DFT results

DFT-PBEsol run on tetragonal Al2InMn in I4/mmm finished: magnetization M = 0.48 Bohr magnetons per atom
DFT (r2SCAN) run on trigonal PtNiSr2O6 in P-3m1, lattice fixed to that of Ba2NiPtO6 finished: direction-averaged hole mass mh (harmonic mean) = 2.876 m_0
DFT-PBEsol run on tetragonal ZnAuY4 in P4/mmm finished: bulk elastic modulus = 56 GPa
optB88-vdW run on orthorhombic CuCoRu2Ti4 in Amm2 (remark: doubtful: it includes the strain energy of another functional's geometry) finished: enthalpy of formation = -0.51 eV atom⁻¹
HSEsol run on cubic TaZrK2O6 in Fm-3m, (001) in-plane biaxial strain of +2.25%, no out-of-plane cell relaxation finished: calculated bandgap = 0.00 eV
DFT (LDA) run on CuZn7 in R-3m finished: calculated bandgap = 0.00 eV
DFT-PBEsol run on trigonal Co2BiF9 in P321 finished: magnetization M = 0.63 Bohr magnetons per atom
DFT-PBEsol run on tetragonal ordered Hg0.8Zn0.2Se0.2Te0.8 in I-4m2 finished: average volume per atom = 32.1 A^3/atom
DFT-PBEsol run on Zn6SSeTe4 in Cm finished: VRH shear modulus G = 17.14 GPa, isotropic Young's modulus in the Voigt–Reuss–Hill (VRH) scheme = 44.25 GPa, νH = 0.291, vL (polycrystal) = 3.289 km s⁻¹, transverse elastic wave velocity in the polycrystal = 1.785 km s⁻¹
DFT-PBEsol run on cubic NaSrGeNbO6 in F-43m finished: conduction-band effective mass = 1.07 m_0
DFT (r2SCAN) run on rhombohedral In2ScYN4 in R3m finished: calculated bandgap = 1.49 eV
SOGGA run on tetragonal ordered Hf0.5Zr0.5In3 in P4/mmm (remark: doubtful: it includes the strain energy of another functional's geometry) finished: E − E(P4/nmm ordering) = 0.031 meV atom⁻¹
MACE-MPA-0 (machine-learned potential) run on orthorhombic Ga4AuPdZr2 in Amm2 (remark: without LO-TO splitting) finished: highest phonon wavenumber at q = 0 (without LO–TO splitting) = 223 cm⁻¹
PBEsol+D3 run on tetragonal BiIn2As in P-4m2 (remark: without LO-TO splitting) finished: highest phonon wavenumber at q = 0 (without LO–TO splitting) = 199 cm⁻¹
DFT (r2SCAN) run on NbPt2SSe5 in P3m1 finished: electronic density of states near the Fermi level (within about 0.2 eV) = 0.275 states/eV per atom
DFT (r2SCAN) run on tetragonal vanadium digermanide in I4/mmm (remark: doubtful: two programs disagree under PBEsol) finished: extinction coefficient at 589 nm = 2.697